Computed values

1. Co2 Fe1 Ni3 (P4mm, No. 99), (110) surface plane, 5.2 Å thin film: AM05 density of states within about 0.2 eV of the Fermi level 1.452 states/eV per atom, spin polarisation near the Fermi level -72.20 %, largest spin moment on one atom 3.005 μB
2. N3 Ti1 Zr2 (P2/m, No. 10): DFT-PBEsol density of states within about 0.4 eV of the Fermi level 0.384 states/eV per atom